First-principles data

DFT (PBEsol) gives Hg$_4$BeSe$_3$TeS (space group #5) an alloy formation enthalpy from the Imm2 parent compounds BeHg$_4$Se$_3$Te$_2$ and BeHg$_4$Se$_3$S$_2$ of -0.038 meV atom⁻¹.
DFT (PBEsol) gives Hg$_8$Be$_2$Se$_6$Te$_3$S (space group #5) an alloy formation enthalpy from the Imm2 parent compounds BeHg$_4$Se$_3$Te$_2$ and BeHg$_4$Se$_3$S$_2$ of 8.409 meV atom⁻¹.